First-principles data

Cu2HgS2SeSiTe (space group Cm) (under uniaxial strain of +3% in the [001] direction, other dimensions fixed) was studied in DFT-HSE06 (remark: doubtful), where its hole conductivity effective mass (directional harmonic mean) equals 0.728 mₑ.